Relaxed structures from a DFT study of Si on Ga's site at the Ga core of the perfect 60° dislocation in GaP (F-43m)

They can include metastable forms and reference structures, such as a clean host or a free molecule. Learned potentials proposed many of the starting structures, and made any amorphous part.

The defect in the dipole's cell (Ga287P288Si, charge +1), relaxed in r2SCAN:
576
Lattice="18.2202 -18.9769 -0.8794 21.7806 18.9769 0.4988 0 0 15.4207" pbc="T T T"
P 23.853 -0.413 -0.224
P 22.123 -3.559 0.004
Ga 17.62 -2.776 -0.019
Ga 24.341 -2.752 0.008
Ga 22.29 -5.922 0.134
P 15.468 -3.604 0.067
P 19.854 -16.209 0.192
Ga 15.504 -15.421 0.247
Ga 22.138 -15.405 0.184
P 22.292 -13.018 0.208
Ga 24.572 -12.276 0.231
P 24.603 -9.877 0.204
Ga 20.1 -9.069 0.206
Ga 26.871 -9.07 0.246
P 20.072 -6.713 0.154
P 26.881 -6.647 0.191
Ga 15.627 -5.946 0.211
P 29.166 -3.292 0.175
P 15.65 -13.059 0.304
Ga 17.862 -12.256 0.252
P 17.903 -9.891 0.252
Ga 29.137 -5.755 0.255
P 10.66 -0.656 0.263
Ga 13.536 -9.116 0.355
P 13.468 -6.79 0.36
Ga 11.182 -2.925 0.387
P 11.339 -9.894 0.477
Ga 31.624 -2.632 0.47
Ga 9.104 -6.129 0.589
P 38.892 -0.42 0.635
P 6.883 -6.782 0.693
P 9.094 -3.841 0.708
P 32.247 -0.31 0.704
Ga 34.56 0.425 0.666
Ga 4.98 -2.749 0.844
P 35.062 2.76 0.804
Ga 33.123 6.771 0.922
P 5.517 -0.428 1.038
Ga 7.866 0.298 1.045
Ga 1.172 0.418 1.01
Ga 30.909 3.814 0.964
P 30.899 6.11 1.02
P 8.488 2.631 1.108
P 28.751 3.008 1.117
Ga 28.669 9.882 1.123
Ga 10.911 3.317 1.23
P 10.88 5.775 1.212
Ga 26.5 6.808 1.197
P 13.131 9.084 1.234
P 26.464 9.132 1.216
P 24.339 5.951 1.308
Ga 13.126 6.658 1.282
P 19.874 9.078 1.331
Ga 15.388 9.876 1.304
Ga 22.091 9.884 1.307
P 22.146 12.246 1.336
P 15.451 12.269 1.31
Ga 24.362 13.065 1.297
P 15.624 2.725 1.409
Ga 17.837 3.543 1.439
Ga 24.465 3.602 1.366
P 17.694 5.914 1.36
Ga 19.912 6.712 1.356
Ga 17.723 13.034 1.352
P 17.917 15.404 1.412
P 24.532 15.422 1.376
Ga 20.203 16.212 1.42
P 13.863 -0.511 1.494
P 22.316 2.753 1.453
Ga 16.013 0.367 1.59
P 20.529 -0.419 1.679
P 27.164 -0.336 1.704
Ga 22.697 0.409 1.663
P 18.76 -3.569 1.935
Ga 20.946 -2.763 1.902
P 25.576 -3.508 1.978
Ga 14.344 -2.806 1.977
Ga 27.832 -2.651 2.032
Ga 29.074 0.875 1.964
Ga 18.786 -15.41 2.128
Ga 21.189 -12.243 2.146
P 21.242 -9.87 2.121
Ga 23.483 -9.082 2.131
P 16.744 -6.738 2.132
P 23.45 -6.703 2.071
Ga 18.93 -5.923 2.073
Ga 25.689 -5.89 2.095
P 16.541 -16.233 2.161
P 18.953 -13.043 2.167
Ga 14.597 -12.24 2.246
P 27.987 -9.915 2.195
Ga 16.803 -9.088 2.186
P 30.265 -6.614 2.212
P 14.614 -9.9 2.273
Ga 12.369 -6.028 2.306
P 12.256 -3.71 2.291
Ga 10.232 -9.156 2.429
Ga 32.557 -5.885 2.352
P 32.714 -3.497 2.404
P 10.201 -6.852 2.489
Ga 35.063 -2.753 2.465
Ga 5.843 -5.966 2.645
P 35.573 -0.416 2.581
Ga 37.86 0.4 2.572
P 5.93 -3.628 2.747
Ga 8.142 -2.97 2.676
Ga 31.364 0.694 2.676
Ga 34.102 3.644 2.752
P 34.176 5.973 2.83
P 2.205 -0.398 2.932
P 31.9 2.966 2.861
P 8.76 -0.702 2.998
Ga 4.495 0.417 2.96
P 5.006 2.762 2.992
Ga 7.361 3.477 3.028
P 7.461 5.877 3.047
Ga 29.806 6.839 2.971
P 29.778 9.147 3.027
Ga 27.652 3.766 3.066
P 27.611 6.075 3.108
Ga 9.748 6.628 3.118
Ga 12.004 9.926 3.139
P 12.17 2.612 3.196
P 14.302 5.886 3.232
Ga 23.23 6.739 3.239
P 16.517 9.079 3.24
P 23.187 9.093 3.227
Ga 25.381 9.912 3.16
P 25.413 12.253 3.209
Ga 12.617 0.242 3.312
P 25.574 2.806 3.299
Ga 14.408 3.493 3.298
P 21.04 5.923 3.289
Ga 16.541 6.696 3.274
Ga 18.759 9.867 3.259
P 18.823 12.238 3.277
Ga 21.065 13.041 3.273
P 21.259 15.405 3.338
Ga 23.507 16.238 3.318
P 19.002 2.75 3.391
Ga 21.189 3.563 3.366
P 17.195 -0.424 3.567
P 23.852 -0.411 3.631
Ga 19.368 0.398 3.567
Ga 25.983 0.483 3.585
Ga 17.616 -2.761 3.84
P 15.469 -3.603 3.923
P 22.123 -3.56 3.857
Ga 24.339 -2.752 3.861
P 19.854 -16.21 4.046
Ga 22.14 -15.409 4.046
P 20.069 -6.718 4.001
P 26.88 -6.647 4.045
Ga 22.286 -5.924 3.981
P 29.167 -3.292 4.031
Ga 15.504 -15.42 4.101
P 22.297 -13.033 4.073
Ga 17.863 -12.251 4.1
Ga 24.571 -12.276 4.09
P 17.908 -9.888 4.1
P 24.617 -9.878 4.068
Ga 20.118 -9.082 4.058
Ga 26.874 -9.071 4.108
Ga 15.63 -5.947 4.057
Ga 29.135 -5.755 4.109
P 10.66 -0.657 4.119
P 15.651 -13.059 4.158
Ga 13.523 -9.116 4.215
P 13.469 -6.79 4.216
Ga 11.184 -2.926 4.241
P 11.33 -9.895 4.337
Ga 31.624 -2.633 4.325
Ga 9.106 -6.13 4.444
P 6.884 -6.783 4.548
P 38.891 -0.421 4.491
Ga 34.562 0.425 4.52
P 9.096 -3.842 4.563
P 32.25 -0.311 4.56
Ga 4.979 -2.744 4.698
P 35.063 2.76 4.659
Ga 30.907 3.814 4.819
Ga 33.121 6.77 4.778
P 5.515 -0.421 4.891
Ga 7.864 0.301 4.899
Ga 1.171 0.419 4.866
P 30.897 6.109 4.877
P 8.484 2.635 4.962
P 28.75 3.007 4.972
Ga 28.673 9.881 4.979
Ga 10.908 3.319 5.085
P 10.876 5.777 5.066
Ga 13.123 6.658 5.137
Ga 26.5 6.809 5.053
P 13.126 9.085 5.088
P 26.466 9.132 5.072
Ga 24.465 3.602 5.221
P 17.695 5.914 5.215
P 24.34 5.951 5.163
Ga 19.912 6.712 5.212
P 19.874 9.079 5.186
Ga 15.385 9.876 5.159
Ga 22.091 9.885 5.162
P 22.146 12.247 5.191
P 15.449 12.269 5.165
Ga 17.722 13.034 5.207
Ga 24.362 13.066 5.152
P 24.533 15.423 5.231
P 13.863 -0.509 5.35
P 15.623 2.727 5.266
P 22.316 2.753 5.308
Ga 17.837 3.544 5.294
P 17.916 15.403 5.268
Ga 20.203 16.212 5.275
Ga 16.012 0.37 5.449
P 20.529 -0.419 5.534
Ga 22.697 0.409 5.518
P 27.162 -0.337 5.558
P 18.76 -3.568 5.789
P 25.575 -3.509 5.832
Ga 14.344 -2.805 5.83
Ga 20.946 -2.763 5.753
Ga 29.073 0.873 5.816
P 23.45 -6.703 5.922
Ga 18.929 -5.923 5.912
Ga 25.688 -5.891 5.948
Ga 27.831 -2.652 5.887
P 16.541 -16.233 6.015
Ga 18.786 -15.411 5.981
P 18.953 -13.043 6.018
Ga 21.189 -12.244 6.001
P 21.242 -9.871 6
Ga 16.803 -9.088 6.023
Ga 23.482 -9.083 5.986
P 16.744 -6.738 5.984
Ga 14.597 -12.24 6.097
P 14.615 -9.9 6.127
P 27.987 -9.915 6.057
P 30.265 -6.615 6.067
P 12.256 -3.71 6.147
Ga 12.369 -6.028 6.16
Ga 32.557 -5.885 6.207
Ga 10.234 -9.156 6.29
P 10.202 -6.852 6.345
P 32.713 -3.497 6.259
Ga 35.062 -2.753 6.321
P 35.571 -0.416 6.438
Ga 37.859 0.4 6.427
Ga 5.843 -5.966 6.499
Ga 8.142 -2.969 6.53
Ga 31.364 0.694 6.528
P 5.93 -3.627 6.599
Ga 34.102 3.644 6.606
P 31.9 2.966 6.716
P 34.176 5.973 6.685
P 2.205 -0.398 6.787
Ga 4.495 0.418 6.819
Ga 29.806 6.839 6.828
P 8.759 -0.702 6.851
P 5.006 2.762 6.855
Ga 7.361 3.477 6.886
Ga 27.652 3.764 6.921
P 7.461 5.877 6.906
P 29.779 9.147 6.886
P 12.17 2.613 7.05
P 27.611 6.074 6.964
Ga 9.748 6.628 6.975
Ga 12.004 9.926 6.997
Ga 25.38 9.912 7.015
P 14.302 5.887 7.086
P 21.039 5.922 7.144
Ga 16.541 6.696 7.129
Ga 23.23 6.738 7.095
P 16.517 9.079 7.094
P 23.187 9.092 7.082
Ga 18.759 9.867 7.114
P 18.823 12.238 7.132
P 25.413 12.253 7.063
Ga 21.065 13.041 7.128
Ga 12.617 0.242 7.166
P 19.002 2.748 7.246
P 25.574 2.805 7.154
Ga 14.407 3.495 7.153
Ga 21.188 3.561 7.221
P 21.259 15.405 7.193
Ga 23.507 16.238 7.174
P 17.196 -0.43 7.425
Ga 19.367 0.395 7.422
Ga 25.984 0.482 7.44
P 23.852 -0.413 7.486
P 22.123 -3.56 7.711
Ga 17.618 -2.771 7.697
Ga 24.341 -2.752 7.715
P 20.071 -6.715 7.848
Ga 22.29 -5.923 7.829
P 15.468 -3.602 7.778
P 19.854 -16.21 7.901
Ga 22.138 -15.405 7.908
P 22.293 -13.019 7.938
Ga 17.862 -12.256 7.947
Ga 24.572 -12.277 7.95
P 17.902 -9.892 7.946
P 24.603 -9.878 7.933
Ga 20.099 -9.07 7.91
P 26.881 -6.648 7.899
Ga 15.627 -5.945 7.904
P 29.166 -3.293 7.886
Ga 15.504 -15.421 7.954
P 15.65 -13.06 8.011
Ga 26.87 -9.071 7.969
Ga 29.137 -5.756 7.964
P 10.659 -0.656 7.973
Ga 13.538 -9.116 8.074
P 13.469 -6.79 8.072
Ga 11.182 -2.925 8.095
P 11.341 -9.894 8.197
Ga 31.624 -2.633 8.181
Ga 9.105 -6.129 8.298
P 38.892 -0.42 8.346
P 6.883 -6.782 8.403
P 9.094 -3.841 8.418
P 32.244 -0.31 8.416
Ga 34.558 0.425 8.376
P 35.062 2.76 8.514
Ga 4.98 -2.749 8.552
Ga 33.124 6.771 8.634
P 5.517 -0.428 8.745
Ga 1.172 0.418 8.72
Ga 30.908 3.814 8.675
P 30.899 6.11 8.733
Ga 7.865 0.299 8.754
P 8.488 2.632 8.816
P 28.751 3.007 8.828
Ga 28.669 9.882 8.834
Ga 10.911 3.318 8.94
P 10.88 5.775 8.921
Ga 26.499 6.807 8.908
P 13.131 9.084 8.943
P 26.464 9.131 8.927
P 24.338 5.948 9.018
Ga 13.126 6.658 8.992
P 19.874 9.078 9.041
Ga 15.388 9.876 9.014
Ga 22.091 9.884 9.017
P 22.146 12.246 9.046
P 15.451 12.269 9.02
Ga 24.362 13.065 9.007
P 15.623 2.727 9.12
Ga 17.837 3.543 9.149
Ga 24.463 3.599 9.076
P 17.694 5.914 9.07
Ga 19.912 6.712 9.067
Ga 17.723 13.034 9.062
P 17.917 15.404 9.123
P 24.532 15.422 9.086
Ga 20.203 16.212 9.13
P 13.862 -0.51 9.204
P 22.314 2.749 9.164
Ga 16.012 0.369 9.303
P 20.526 -0.426 9.389
P 27.163 -0.337 9.414
Ga 22.694 0.403 9.373
Ga 20.945 -2.771 9.608
P 18.765 -3.587 9.654
P 25.575 -3.51 9.687
Ga 14.342 -2.805 9.686
Ga 27.832 -2.651 9.743
Ga 29.074 0.874 9.674
Ga 18.785 -15.42 9.836
P 16.737 -6.734 9.84
P 23.454 -6.7 9.773
Ga 18.924 -5.947 9.755
Ga 25.698 -5.889 9.804
P 16.54 -16.231 9.87
P 18.949 -13.048 9.869
Ga 21.181 -12.262 9.876
P 27.997 -9.916 9.908
P 21.206 -9.848 9.903
Ga 16.821 -9.076 9.867
Ga 23.496 -9.07 9.862
P 30.267 -6.614 9.922
Ga 14.603 -12.24 9.952
P 14.636 -9.899 9.994
Ga 12.367 -6.026 10.014
P 12.254 -3.709 10.002
Ga 10.23 -9.156 10.142
Ga 32.558 -5.885 10.062
P 32.715 -3.496 10.114
P 10.201 -6.852 10.2
Ga 35.063 -2.753 10.176
P 35.574 -0.416 10.291
Ga 37.86 0.399 10.282
Ga 5.843 -5.967 10.355
Ga 8.141 -2.97 10.385
Ga 31.364 0.696 10.388
P 5.929 -3.629 10.455
Ga 34.105 3.646 10.462
P 34.181 5.975 10.541
P 2.205 -0.4 10.642
P 31.902 2.968 10.573
P 8.759 -0.703 10.706
Ga 4.497 0.41 10.671
P 5.012 2.752 10.705
Ga 7.366 3.471 10.74
Ga 29.804 6.838 10.682
P 29.776 9.146 10.739
Ga 27.649 3.762 10.777
P 7.468 5.872 10.759
P 27.609 6.072 10.818
Ga 9.755 6.626 10.83
P 12.171 2.612 10.905
P 14.303 5.886 10.942
Ga 23.229 6.737 10.949
P 16.518 9.079 10.95
P 23.186 9.091 10.937
Ga 12.011 9.926 10.85
Ga 25.379 9.912 10.87
P 25.413 12.252 10.919
Ga 12.617 0.241 11.022
P 25.57 2.799 11.01
Ga 14.408 3.494 11.008
P 21.039 5.921 10.999
Ga 16.542 6.696 10.984
Ga 18.759 9.867 10.969
P 18.824 12.238 10.987
Ga 21.065 13.041 10.983
P 21.259 15.405 11.048
Ga 23.507 16.236 11.028
P 19.002 2.747 11.101
Ga 21.188 3.56 11.076
P 17.196 -0.43 11.277
P 23.845 -0.425 11.342
Ga 19.367 0.394 11.278
Ga 25.978 0.474 11.295
Ga 17.616 -2.769 11.55
P 15.467 -3.602 11.633
P 22.109 -3.583 11.568
Ga 24.333 -2.768 11.572
P 20.074 -6.796 11.716
Ga 22.308 -5.948 11.692
P 29.168 -3.291 11.741
P 19.854 -16.213 11.757
Ga 15.514 -15.411 11.811
Ga 22.143 -15.426 11.756
P 22.307 -13.046 11.783
Ga 17.89 -12.263 11.809
Ga 24.583 -12.284 11.801
P 17.976 -9.858 11.806
P 24.631 -9.883 11.779
Si 20.121 -9.087 11.768
Ga 26.891 -9.069 11.819
P 26.884 -6.647 11.756
Ga 15.624 -5.944 11.768
Ga 29.14 -5.754 11.82
P 10.659 -0.656 11.828
P 15.665 -13.041 11.868
Ga 13.528 -9.114 11.925
P 13.466 -6.789 11.926
P 11.334 -9.894 12.047
Ga 11.182 -2.925 11.951
Ga 31.628 -2.631 12.035
Ga 9.104 -6.129 12.154
P 38.891 -0.421 12.201
Ga 34.568 0.429 12.23
P 6.883 -6.783 12.258
P 9.094 -3.841 12.273
P 32.256 -0.309 12.27
Ga 4.98 -2.749 12.409
P 35.07 2.767 12.37
Ga 30.908 3.815 12.53
Ga 33.122 6.771 12.488
P 5.517 -0.428 12.602
Ga 7.865 0.297 12.61
Ga 1.172 0.415 12.576
P 30.898 6.11 12.587
P 8.489 2.63 12.673
P 28.75 3.006 12.682
Ga 28.669 9.881 12.689
Ga 10.912 3.317 12.796
P 10.881 5.774 12.777
Ga 13.127 6.658 12.848
Ga 26.498 6.807 12.763
P 13.132 9.084 12.799
P 26.463 9.131 12.782
Ga 24.463 3.599 12.931
P 17.695 5.913 12.925
P 24.338 5.948 12.873
Ga 19.912 6.711 12.922
P 19.874 9.078 12.896
Ga 15.389 9.876 12.869
Ga 22.09 9.884 12.872
P 22.146 12.246 12.902
P 15.451 12.269 12.875
Ga 17.723 13.034 12.918
Ga 24.362 13.065 12.862
P 24.532 15.421 12.941
P 15.623 2.725 12.975
P 22.314 2.749 13.018
Ga 17.837 3.542 13.005
P 17.917 15.404 12.978
Ga 20.203 16.211 12.985
P 13.863 -0.51 13.06
P 20.527 -0.427 13.244
Ga 16.012 0.368 13.158
Ga 22.695 0.403 13.229
P 27.162 -0.338 13.268
P 18.766 -3.59 13.49
P 25.574 -3.51 13.543
Ga 14.342 -2.806 13.543
Ga 20.947 -2.77 13.469
Ga 29.074 0.872 13.526
P 21.206 -9.848 13.638
P 23.454 -6.698 13.641
Ga 27.832 -2.651 13.596
P 16.54 -16.231 13.727
Ga 18.785 -15.42 13.692
P 18.949 -13.047 13.736
Ga 21.181 -12.262 13.691
Ga 23.495 -9.069 13.676
P 16.737 -6.735 13.697
Ga 18.926 -5.947 13.65
Ga 25.698 -5.889 13.661
Ga 14.602 -12.239 13.811
P 14.634 -9.899 13.827
P 27.997 -9.916 13.765
Ga 16.822 -9.075 13.762
P 30.267 -6.614 13.778
Ga 12.367 -6.026 13.871
Ga 32.558 -5.885 13.918
P 12.254 -3.709 13.857
Ga 10.229 -9.155 13.997
P 32.715 -3.496 13.97
Ga 35.063 -2.752 14.031
P 10.2 -6.852 14.055
P 35.573 -0.415 14.148
Ga 37.86 0.4 14.137
Ga 5.843 -5.967 14.21
Ga 8.141 -2.97 14.241
Ga 31.366 0.694 14.237
P 5.929 -3.629 14.311
Ga 34.104 3.646 14.316
P 31.902 2.966 14.426
P 34.18 5.975 14.394
P 2.205 -0.4 14.498
Ga 4.497 0.409 14.528
Ga 29.805 6.839 14.538
P 8.759 -0.703 14.563
P 5.012 2.752 14.562
Ga 7.366 3.471 14.595
Ga 27.652 3.763 14.631
P 7.468 5.872 14.616
P 29.776 9.147 14.594
P 27.611 6.074 14.673
Ga 9.755 6.626 14.685
Ga 12.011 9.926 14.707
Ga 25.379 9.912 14.725
P 12.171 2.612 14.761
P 14.303 5.886 14.798
Ga 16.542 6.696 14.84
Ga 23.229 6.738 14.805
P 16.518 9.079 14.806
P 23.186 9.091 14.792
Ga 18.759 9.867 14.824
P 18.824 12.238 14.842
P 25.413 12.252 14.774
Ga 21.065 13.041 14.839
Ga 12.618 0.241 14.877
P 25.573 2.805 14.865
Ga 14.409 3.494 14.863
Ga 21.188 3.56 14.931
P 21.039 5.921 14.854
P 21.259 15.405 14.903
Ga 23.507 16.236 14.884
P 19.002 2.747 14.956
P 17.197 -0.434 15.129
Ga 19.368 0.394 15.133
Ga 25.984 0.483 15.151
